N occupying the oxygen site in underdense a-InGaZnO4 (ρ = 5.24 g cm⁻³), at an O site originally bonded to Ga at 1.81 Å, Ga at 1.86 Å, Zn at 2.00 Å
functional: HISS
remark: a learned potential made the glass; not checked against measurements, and a related check on crystals missed; a single hole may be bound too weakly; one site in one model; includes a lasting rearrangement of the glass
E_CBM - E(1+/0): 2.22 eV
E(1+/0) - E_VBM: 1.25 eV